formula; symmetry; case; theory; work function [eV]
Ca3Hf5Zr2N10; C2/m; (100) surface; r2SCAN meta-GGA; 1.36
Pt₂CuAl(103) slab; P4/mmm, No. 123; -; r2SCAN meta-GGA; 4.97
AuGaAl(110) slab; F-43m, No. 216; -; r2SCAN meta-GGA; 4.67
Zn2Al; P-3m1; (11-20) surface; r2SCAN meta-GGA; 4.21
orthorhombic Fe₃B(110) slab; Pnma, No. 62; -; r2SCAN meta-GGA; 4.61
Zn₃As₂S₂(100) slab; I4₁/amd, No. 141; -; r²SCAN+rVV10; 4.83
Sm5ZrN6; P63/mmc; (10-18) surface; r2SCAN meta-GGA; 2.90
SrPd₂As₂(112) slab; I4/mmm, No. 139; -; GGA-PBEsol; 3.95
AlTe₂(0001) slab; P-3m1, No. 164; -; rev-vdW-DF2; 5.39
MgHf₂N₃(10-13) slab; P-3m1, No. 164; -; r2SCAN meta-GGA; 2.86
TaWMoAl; Pmmm; (111) surface; r2SCAN meta-GGA; 4.07
Sc₃Hf₂N₄(31-2) slab; C2/m, No. 12; -; r2SCAN meta-GGA; 2.87